DFT results

With r2SCAN meta-GGA, we obtain for monoclinic ordered RbBe4As2.5P0.5 [P2/m, monoclinic] an enthalpy of formation of -0.30 eV per atom.
With HSE06 hybrid DFT, we obtain for Ti5MnRh4 [P4/mmm] (remark: doubtful: it includes the strain energy of another functional's geometry) an enthalpy of formation of -0.71 eV per atom.
With PET-MAD-S 1.6 (machine-learned potential), we obtain for orthorhombic Nb3VRh4In2 [Amm2, orthorhombic] an enthalpy of formation of -0.43 eV per atom.
With GGA-PBEsol, we obtain for tetragonal MnFe2CoNi2 [P4/mmm, tetragonal] an enthalpy of formation of 0.02 eV per atom.